At the r²SCAN+SOC level, Zr substituting for Ca in Sr2Ca6Ir (space group Fm-3m) (1 in 24) shows a density of states within about 0.4 eV of the Fermi level of 0.909 states/eV per atom.